Computed values

Ta4FeP (P4/mcc), -1.2% equibiaxial strain in (001) by r2SCAN meta-GGA → lattice parameter a 6.003 Å, unit-cell parameter c 5.128 Å, calculated density 14.57 g cm⁻³, average distance from each atom to its closest neighbor 2.544 Å, shortest center-to-vertex distance in the Ta coordination polyhedron 2.540 Å, maximum first-shell Ta–neighbour separation r_max 3.279 Å [observed: unstrained Ta4FeP (Nb4CoSi type, P4/mcc): a = 6.101, c = 5.006 Å (X-ray diffraction), density 14.45 g/cm³ (X-ray density, X-ray diffraction)]
Zn6S3Se2Te (R3m) by HSE06 hybrid DFT → lattice parameter a 3.986 Å, unit-cell parameter c 58.73 Å, calculated density 4.772 g cm⁻³, average distance from each atom to its closest neighbor 2.401 Å, shortest center-to-vertex distance in the Zn coordination polyhedron 2.333 Å, maximum first-shell Zn–neighbour separation r_max 2.655 Å
Sr2TiCrO6 (P1) by PBE+U → lattice parameter a 3.925 Å, lattice parameter b 3.930 Å, unit-cell parameter c 7.769 Å
CoNi2Pd (P4/mmm), -2% equibiaxial strain in (001) by DFT (PBEsol) → lattice parameter a 2.512 Å, unit-cell parameter c 7.193 Å, calculated density 10.35 g cm⁻³, average distance from each atom to its closest neighbor 2.452 Å, shortest center-to-vertex distance in the Co coordination polyhedron 2.432 Å, maximum first-shell Co–neighbour separation r_max 2.512 Å
MgZn3S3Te (P3m1) by r2SCAN meta-GGA → lattice parameter a 3.994 Å, unit-cell parameter c 26.08 Å, calculated density 4.094 g cm⁻³, average distance from each atom to its closest neighbor 2.384 Å
NbSn2PtTe7Se (Pm), -2.25% strain applied along the [001] axis by DFT (PBEsol) → lattice parameter a 5.807 Å, lattice parameter b 8.078 Å, unit-cell parameter c 7.117 Å, calculated density 7.449 g cm⁻³, average distance from each atom to its closest neighbor 2.695 Å, shortest center-to-vertex distance in the Sn coordination polyhedron 2.755 Å
Ti3Ag3Pt2 (R-3m) by r2SCAN meta-GGA → lattice parameter a 5.680 Å, unit-cell parameter c 13.97 Å, calculated density 10.95 g cm⁻³, average distance from each atom to its closest neighbor 2.840 Å
D03 triiron aluminide, -1.2% strain applied along the [111] axis by DFT (PBEsol) → lattice parameter a 5.647 Å, calculated density 7.175 g cm⁻³, average distance from each atom to its closest neighbor 2.421 Å, shortest center-to-vertex distance in the Fe coordination polyhedron 2.419 Å, maximum first-shell Fe–neighbour separation r_max 2.454 Å, mean ε_trans 0.207 % [observed: unstrained Fe3Al (Fm-3m): density 6.7 g/cm³; unstrained Fe3Al (face-centred cubic, Fm-3m): a = 5.78 Å]
Hf3CdHg2Ga6 (C2/m), 3 GPa by r2SCAN meta-GGA → lattice parameter a 9.932 Å, lattice parameter b 5.951 Å, unit-cell parameter c 7.143 Å, calculated density 11.56 g cm⁻³, average distance from each atom to its closest neighbor 2.881 Å, shortest center-to-vertex distance in the Hg coordination polyhedron 2.892 Å
Co6NiPd (Pm) by r2SCAN meta-GGA → lattice parameter a 2.534 Å, lattice parameter b 8.190 Å, unit-cell parameter c 4.346 Å, calculated density 9.548 g cm⁻³, average distance from each atom to its closest neighbor 2.459 Å
CS14 (R-3m), 4 GPa by HSE06+D3 → lattice parameter a 10.12 Å, unit-cell parameter c 10.83 Å, calculated density 2.387 g cm⁻³, average distance from each atom to its closest neighbor 1.928 Å, shortest center-to-vertex distance in the S coordination polyhedron 1.540 Å, maximum first-shell S–neighbour separation r_max 2.026 Å [observed: CS14 (rhombohedral, R-3m) at ambient pressure: a = 10.668, c = 11.551 Å (single crystal, X-ray diffraction)]
ZrVS3Se (Pm) by rVV10 → lattice parameter a 5.874 Å, lattice parameter b 3.527 Å, unit-cell parameter c 6.144 Å, calculated density 4.140 g cm⁻³, average distance from each atom to its closest neighbor 2.469 Å, angle between the a and c axes of the conventional cell 90.03 degrees